Calculated properties

Ag2HgSnSTe3 (#8) by r2SCAN => energy of formation -0.2 eV per atom
CrMo2Ir6Zn3 (#65) by LAK (remark: doubtful: it includes the strain energy of another functional's geometry) => energy of formation -0.3 eV per atom
CaZnAsN (P4/nmm) by PBEsol => energy of formation -0.4 eV per atom
BiSbO4 (Cm) by r2SCAN+D3(BJ) => energy of formation -1.4 eV per atom
In2BNSb2 (Cm) by r2SCAN+SOC => energy of formation 0.1 eV per atom
ordered ZnSi0.5Ge0.5P0.5As1.5 (#1) by WC => energy of formation -0.1 eV per atom
K2TiRuO6 (Amm2) by LDA (remark: doubtful: it includes the strain energy of another functional's geometry) => energy of formation -2.1 eV per atom
Pb7Si3C4 (#160) by LDA (remark: doubtful: it includes the strain energy of another functional's geometry) => energy of formation 0.8 eV per atom
NaKTe (#216) by WC (remark: doubtful: it includes the strain energy of another functional's geometry) => energy of formation -0.9 eV per atom
HfW3C2As2 (#156) by HSE06 (remark: doubtful: it includes the strain energy of another functional's geometry) => energy of formation -0.2 eV per atom
Ag2HfAs2 (#164) by HSE06 (remark: doubtful: it includes the strain energy of another functional's geometry) => energy of formation -0.4 eV per atom
Pt2Si (#225) by RPA@r2SCAN => energy of formation -0.6 eV per atom [measured: Pt2Si (I4/mmm): formation enthalpy -213 kJ/mol, or -0.737 eV/atom (298 K)]
SrTeO4 (R-3m) by N12 => energy of formation -1.5 eV per atom
MgGeO3 (#11) by rVV10 => energy of formation -2.2 eV per atom [measured: MgGeO3 (phase not stated): formation enthalpy -1208.3 kJ/mol (298 K)]
KRb2CuO2 (#139) by SOGGA => energy of formation -0.9 eV per atom
NbV3W2 (#156) by HSE06 => energy of formation 0.0 eV per atom
Nb3Zn (#221) by PET-OMat-S (machine-learned potential) => energy of formation 0.0 eV per atom
Sc4AgAl3 (#139) by PET-OMat-S (machine-learned potential) (remark: doubtful: it relaxed to a cell whose proportions differ from the given one's by over 8%) => energy of formation -0.4 eV per atom
BaCu2Sn (#166) by r2SCAN+SOC => energy of formation -0.3 eV per atom
CaCdSi (#129) by PET-OMAD-S (machine-learned potential) => energy of formation -0.4 eV per atom
CsAuF6 (#166) by PET-MAD-S 1.6 (machine-learned potential) => energy of formation -1.7 eV per atom
MgPbGeO4 (Pmc21) by HSE06 => energy of formation -1.2 eV per atom
ordered LiMgAl0.5Ga0.5O3 (#5) by MACE-MPA-0 (machine-learned potential) => energy of formation -2.6 eV per atom
Pt2NiGe (#69) by LDA => energy of formation -0.4 eV per atom